With DFT-HSE06, we obtain for the Co_i–Al_Si center in Si (charge 0, spin 1, about C3v symmetry, nucleus: Si with 4 Si at 2.35 to 2.36 Å, 4.53 Å from the atom with the most spin, mean of 3 alike) a Voronoi atomic spin population ρ of 0.005 electrons, a l = 0 projected spin population in the atom's PAW sphere of 0.001 electrons and a p-orbital spin population in the atom's PAW sphere of 0.002 electrons. Calculations on the V_O–Hf_Si center in α-quartz SiO2 (P3221, No. 154) (charge +1, spin 1/2, about C1 symmetry, nucleus: Si with 3 O at 1.58 to 1.59 Å, with the most spin) with DFT-HSE06 (remark: this charge is never the stable one) yield a Voronoi atomic spin population ρ of 0.437 electrons, a l = 0 projected spin population in the atom's PAW sphere of 0.039 electrons, a p-orbital spin population in the atom's PAW sphere of 0.078 electrons and a d-orbital spin population in the atom's PAW sphere of 0.035 electrons. Calculations on the F_i–V_Si center in 4H-SiC (4H polytype, charge 0, spin 3/2, on the hexagonal site of Si, about Cs symmetry, nucleus: C with 4 Si at 1.88 to 1.89 Å, 2.87 Å from the atom with the most spin, mean of 2 alike) with r2SCAN on HSE06 geometries (remark: a state with opposed spins is lower; not HSE06's ground state) yield a Voronoi atomic spin population ρ of 0.038 electrons. Calculations on the N_O–Mg_Hf center in monoclinic HfO2 (charge +2, spin 1/2, on the O site with 3 Hf at a mean 2.08 Å, about C1 symmetry, nucleus: Hf with 7 O at 2.07 to 2.26 Å, 3.31 Å from the atom with the most spin) with r2SCAN on HSE06 geometries yield a Voronoi atomic spin population ρ of 0.010 electrons. With PBEsol on HSE06 geometries, we obtain for the V_N–Ti_Si center in β-Si3N4 (charge -3, spin 1, on the N site with 3 Si at a mean 1.74 Å, about Cs symmetry, nucleus: Ti with 3 N at 2.02 to 2.11 Å and 2 Si at 2.48 Å, part of the defect and with the most spin) (remark: the ground state is unsure) a Voronoi atomic spin population ρ of 1.152 electrons. With DD-PBE0 on HSE06 geometries, we obtain for the point defect V_O in HfSiO4 (I41/amd, No. 141) (charge -3, spin 1/2, about Cs symmetry, nucleus: Hf with 6 O at 2.20 to 2.74 Å, 1 Si at 2.53 Å and 1 Hf at 3.06 Å, with the most spin) (remark: the state is in doubt) a Voronoi atomic spin population ρ of 0.365 electrons.